DFT results

1. NbTa2Ge2 in P4/mbm, tetragonal, (100) surface, 10.2-Å-thick slab: HSE06 hybrid DFT calculated VBM–CBM gap 0.00 eV
2. molybdenum dinitride (MoN2) in P-6m2, hexagonal, (11-20) surface, 5.8-Å-thick slab: DFT (PBEsol) calculated VBM–CBM gap 0.00 eV
3. In5Ir2Ba in Immm, orthorhombic, (100) surface, 10.9-Å-thick slab: r2SCAN+rVV10+SOC calculated VBM–CBM gap 0.00 eV
4. GaPdSc, (001)-cut slab, t ≈ 8 Å, outermost Ga atoms replaced with In: DFT (PBEsol) calculated VBM–CBM gap 0.00 eV
5. Cu4HfY in P4/mmm, tetragonal: AM05 calculated VBM–CBM gap 0.00 eV
6. ordered Ga0.25Al0.75As0.5Sb0.25P0.25 in Pm, monoclinic: HSE06@PBE calculated VBM–CBM gap 1.39 eV
7. potassium niobate (KNbO3) in R-3, rhombohedral, (10-11) surface, 9.1-Å-thick slab: rev-vdW-DF2 calculated VBM–CBM gap 3.92 eV
8. AgAu3Sn in C2/c, (001) surface, 9.7 Å film: optB88-vdW calculated VBM–CBM gap 0.00 eV